K4Li3Tl2Ga3F18 [P-3m1] by r2SCAN => calculated density 4.77 g/cm^3, energy above the lowest-energy combination of other phases 8 meV per atom, crystal binding energy relative to isolated atoms 4.17 eV atom⁻¹
Sr2LuGaSe5 [Cmc21] by r2SCAN => calculated density 5.62 g/cm^3, energy above the lowest-energy combination of other phases 13 meV per atom, crystal binding energy relative to isolated atoms 4.45 eV atom⁻¹
Sn2Te2Se [R-3m] by r2SCAN => calculated density 6.15 g/cm^3, crystal binding energy relative to isolated atoms 2.99 eV atom⁻¹, density of states at the Fermi level 0.436 per eV per atom
aluminum telluride (Al2Te3) [P21/c] by r2SCAN+D4 => calculated density 4.30 g/cm^3, energy above the lowest-energy combination of other phases -21 meV per atom; vs measured: Al2Te3 (hexagonal, P63mc): density 4.5 g/cm³
RhIrTa2Te4 [P-1] by r2SCAN+rVV10 => calculated density 10.00 g/cm^3, crystal binding energy relative to isolated atoms 5.42 eV atom⁻¹, density of states at the Fermi level 0.152 per eV per atom
Hg10Zn6MoO15(BO3) [P1] by r2SCAN => calculated density 7.86 g/cm^3, energy above the lowest-energy combination of other phases 156 meV per atom, crystal binding energy relative to isolated atoms 3.11 eV atom⁻¹
AlHfTaN4 [P4122] by r2SCAN => calculated density 8.90 g/cm^3, crystal binding energy relative to isolated atoms 6.75 eV atom⁻¹
Cr2CoB2 [Cmmm] by r2SCAN => calculated density 6.78 g/cm^3, energy above the lowest-energy combination of other phases 39 meV per atom, crystal binding energy relative to isolated atoms 5.12 eV atom⁻¹, density of states at the Fermi level 0.43 per eV per atom
Ba7Ti8O24 [Pm-3m] by r2SCAN+rVV10 => calculated density 5.73 g/cm^3, crystal binding energy relative to isolated atoms 6.47 eV atom⁻¹, density of states at the Fermi level 0.318 per eV per atom
Cs2NiAs2 [Cmcm] by r2SCAN => calculated density 4.86 g/cm^3, energy above the lowest-energy combination of other phases -34 meV per atom, crystal binding energy relative to isolated atoms 2.90 eV atom⁻¹
ScInTe2 [R-3m] by r2SCAN => calculated density 5.59 g/cm^3, energy above the lowest-energy combination of other phases 25 meV per atom, crystal binding energy relative to isolated atoms 3.74 eV atom⁻¹, density of states at the Fermi level 0.10 per eV per atom
La4N3F [Cmmm] by r2SCAN => calculated density 7.01 g/cm^3, energy above the lowest-energy combination of other phases 23 meV per atom, crystal binding energy relative to isolated atoms 5.81 eV atom⁻¹, density of states at the Fermi level 0.34 per eV per atom
Tl2CaSe2 [R-3m] by rev-vdW-DF2 => calculated density 6.66 g/cm^3, energy above the lowest-energy combination of other phases 15 meV per atom
ScTc [Pm-3m] by r2SCAN => calculated density 7.02 g/cm^3, crystal binding energy relative to isolated atoms 5.17 eV atom⁻¹, density of states at the Fermi level 1.325 per eV per atom
Fe5Ge2As2 [P42/m] by r2SCAN => calculated density 7.46 g/cm^3, crystal binding energy relative to isolated atoms 4.10 eV atom⁻¹, density of states at the Fermi level 0.465 per eV per atom
AgReO3 [F-43m] by r2SCAN => calculated density 8.38 g/cm^3, energy above the lowest-energy combination of other phases 224 meV per atom, crystal binding energy relative to isolated atoms 4.97 eV atom⁻¹, density of states at the Fermi level 0.30 per eV per atom
cadmium indate (CdIn2O4) [Pnma] by LDA => calculated density 7.96 g/cm^3, energy above the lowest-energy combination of other phases 65 meV per atom; vs measured: CdIn2O4 (spinel, Fd-3m): density 6.92 g/cm³ (powder)
Nb5WBi2 [P4mm] by r2SCAN => calculated density 10.43 g/cm^3, energy above the lowest-energy combination of other phases 66 meV per atom, crystal binding energy relative to isolated atoms 5.58 eV atom⁻¹, density of states at the Fermi level 0.75 per eV per atom
CsNb16V9Cr12Si6Te2 [P-6m2] by r2SCAN => calculated density 7.02 g/cm^3, energy above the lowest-energy combination of other phases 134 meV per atom, crystal binding energy relative to isolated atoms 5.02 eV atom⁻¹, density of states at the Fermi level 0.43 per eV per atom
Ba4AgMo5O20 [I41/a] by r2SCAN+U => calculated density 5.06 g/cm^3, energy above the lowest-energy combination of other phases 40 meV per atom
TiNb3Al8 [I4/mmm] by r2SCAN => calculated density 4.71 g/cm^3, energy above the lowest-energy combination of other phases 6 meV per atom, crystal binding energy relative to isolated atoms 4.85 eV atom⁻¹, density of states at the Fermi level 0.22 per eV per atom
Nb2ReRuAu2 [P4mm] by r2SCAN => calculated density 14.49 g/cm^3, energy above the lowest-energy combination of other phases 79 meV per atom, crystal binding energy relative to isolated atoms 5.74 eV atom⁻¹, density of states at the Fermi level 0.48 per eV per atom
cerium monosilicide (CeSi) [I41/amd] by r2SCAN => calculated density 5.73 g/cm^3, crystal binding energy relative to isolated atoms 5.05 eV atom⁻¹, density of states at the Fermi level 0.508 per eV per atom; vs measured: CeSi (Pnma): density 5.694 g/cm³ (X-ray)
CsAg2S2 [I4/mmm] by r2SCAN => calculated density 5.32 g/cm^3, energy above the lowest-energy combination of other phases 84 meV per atom, density of states at the Fermi level 0.74 per eV per atom
sodium lanthanum titanate (NaLaTi2O6) [R32] by r2SCAN => calculated density 5.10 g/cm^3, energy above the lowest-energy combination of other phases 24 meV per atom, crystal binding energy relative to isolated atoms 6.45 eV atom⁻¹
CsGe6Nb24Te24 [P4/m] by r2SCAN+rVV10 => calculated density 6.08 g/cm^3, energy above the lowest-energy combination of other phases 7 meV per atom, crystal binding energy relative to isolated atoms 5.12 eV atom⁻¹, density of states at the Fermi level 0.13 per eV per atom
Ba3Sb2Te6 [R-3c] by r2SCAN => calculated density 5.05 g/cm^3, energy above the lowest-energy combination of other phases 83 meV per atom, crystal binding energy relative to isolated atoms 3.39 eV atom⁻¹
LaIr2InN [Cmcm] by r2SCAN => calculated density 11.67 g/cm^3, energy above the lowest-energy combination of other phases 199 meV per atom, crystal binding energy relative to isolated atoms 5.58 eV atom⁻¹, density of states at the Fermi level 0.37 per eV per atom
Ta2Nb5B4C4 [Immm] by r2SCAN => calculated density 9.33 g/cm^3, energy above the lowest-energy combination of other phases -1 meV per atom, crystal binding energy relative to isolated atoms 7.65 eV atom⁻¹, density of states at the Fermi level 0.19 per eV per atom
CuBe2AlTe4 [I-42m] by r2SCAN+rVV10 => calculated density 5.20 g/cm^3, energy above the lowest-energy combination of other phases 17 meV per atom, crystal binding energy relative to isolated atoms 3.62 eV atom⁻¹
Cs2Na3Sc15In12Te32 [R-3m] by r2SCAN+rVV10 => calculated density 5.47 g/cm^3, crystal binding energy relative to isolated atoms 3.86 eV atom⁻¹, density of states at the Fermi level 0.099 per eV per atom
NaCaHO [P4/nmm] by r2SCAN+rVV10 => calculated density 2.45 g/cm^3, energy above the lowest-energy combination of other phases 18 meV per atom, crystal binding energy relative to isolated atoms 3.91 eV atom⁻¹